Calculated properties

At the WC level, Ti$_8$CuAgZn$_2$ [I4/mmm, #139] (remark: doubtful: it includes the strain energy of another functional's geometry) shows an E$_{mix}$ (ref. Ti$_4$AgZn and Ti$_4$CuZn, both P4/mmm) of 11.90 meV atom⁻¹.